DFT results

Ba2SbTaO6 (R-3), at 6 GPa
functional: HSE06@PBE
computed band gap: 2.61 eV

bismuth tantalate (BiTaO4) (Cmc21)
functional: BEEF-vdW
remark: doubtful
mean electron mass: 1.07 m_e

Mn2CuGaN (P4/mmm)
functional: r²SCAN
remark: not the ground state
reflectance at 589 nm: 51.89 %
refractive index at 589 nm: 2.803
extinction coefficient at 589 nm: 2.974
refractive index at 193 nm: 1.481
extinction coefficient at 193 nm: 1.913

In7GaP2As6 (Pmm2), +1% biaxial strain in the (001) plane
functional: r²SCAN
energy relative to the unstrained cell: 1.398 meV/atom
mean in-plane stress, positive in tension: 0.839 GPa

YHfIr2 (P4/mmm)
functional: PBEsol
volume: 18.3 Å³/atom

C2N2Se4 (P21/c)
functional: rVV10
bulk modulus: 12 GPa

HfTaSe4 (P-3m1)
functional: LDA
computed band gap: 0.00 eV

Zr5Sb (Cmmm)
functional: r²SCAN
density: 7.055 g/cm³
mean distance to the nearest neighbour: 3.084 Å
lattice constant a: 4.391 Å
lattice constant b: 14.30 Å
lattice constant c: 4.331 Å
mean distance from the Zr site to its 12 nearest neighbours: 3.180 Å